* SiO2 on Si0.75Ge0.25(001) coherently strained to Si, Si dangling bond (backed by two Si and one Ge, a centre of the Pb family) near the interface, 0.9 Å into the Si0.75Ge0.25 from interface 1, total charge 0, reaction: Si-H + H2S → Si-SH + H2: r²SCAN+rVV10 (remark: one path at one site in one model; the products have a lower arrangement; not checked against measurements) final-state energy relative to the isolated neutral passivated site and gas-phase H2S 0.53 eV